DFT results

With HSE06, we obtain for trigonal Ga₂Au₂ScY (P-3m1, No. 164) a theoretical band gap of 0.0 eV.
With HSE06, we obtain for trigonal Zn₂HgCdSe₄ (P3m1, No. 156) a lowest optical phonon at the zone centre (negative if imaginary) of 24.75 cm⁻¹.
With HLE16, we obtain for rhombohedral Zn₂Mg₂S₃Se (R3m, No. 160) a theoretical smallest direct gap of 3.241 eV.
Calculations on monoclinic Zr₂HfSc₃P₆ (C2/m, No. 12) with PBEsol yield a bulk modulus of 125 GPa.
Calculations on tetragonal PdRhTi₄ (P4/mmm, No. 123) with PET-OMat-S (machine-learned potential) yield an energy of formation of -0.5 eV per atom.
Calculations on trigonal Bi₄As₂Se₃ (P-3m1, No. 164) ([1-100] axis strained by -3%, remaining dimensions unchanged) with HSE06+D3 yield a lowest optical phonon at the zone centre (negative if imaginary) of 19.34 cm⁻¹.
Calculations on rhombohedral SnCd₄Se₂Te₃ (R3m, No. 160) with HISS yield a theoretical band gap of 0.0 eV.
With HSE06, we obtain for trigonal MoWSi₂C₄ (P3m1, No. 156) a theoretical band gap of 0.0 eV.